## diamond cubic Si (Fd-3m), Au on Si's site next to N on Si's site, net spin 1 μB at charge +1 and 2 μB at charge 0
r2SCAN meta-GGA results
remark: the spin is unsure; such values missed their lab check
full width at half maximum of the emission band at 0 K for electron capture at charge +1: 0.10 eV